DFT results

Compound  System  Theory  Remark  Result
orthorhombic Hf0.5Zr0.5O2(100) on amorphous Al2O3  model's 24 Hf atoms bonded to seven O in the orthorhombic Hf0.5Zr0.5O2 in a stack  PBEsol on HSE06 geometries  atoms' shifts narrowly missed their lab check; one small model of the interface; the alloy is an ordered stand-in; the frozen core made Hf's shifts 21% too large in test molecules  mean initial-state Hf 4f binding-energy shift (relative to the mean line inside the orthorhombic Hf0.5Zr0.5O2) -0.03 eV; lowest initial-state Hf 4f binding-energy shift (relative to the mean line inside the orthorhombic Hf0.5Zr0.5O2) -0.60 eV; highest initial-state Hf 4f binding-energy shift (relative to the mean line inside the orthorhombic Hf0.5Zr0.5O2) 0.49 eV
step in which surface-bound Al(N(CH3)2)3 and IrCl(CO)3 react to leave Al(N(CH3)2)3Cl and Ir(CO)3 bound to the (110) face of IrAl terminated by aluminum and iridium  -  RPBE//rev-vdW-DF2  a much lower path may exist  activation barrier with respect to the separately adsorbed reactants 1.69 eV